DFT results

clean α-Al2O3(0001), surface Al atom (bonded to 3 O, and to Cl of the adsorbate; 0.4 Å above the adsorbate-free surface's top heavy atom; Al-O 1.72 to 1.76 Å, Al-adsorbate Cl 2.20 Å) beside intact adsorbed SnCl4, coverage 0.73 per nm² by PBEsol ΔSCF on r2SCAN+rVV10 geometries (remark: its lab check passed, but had no case like this; partly dissociated, with a bond stretched by over 18%; at best metastable, as a reacted form is lower) → Al 2p3/2 binding energy shift relative to the substrate peak -0.21 eV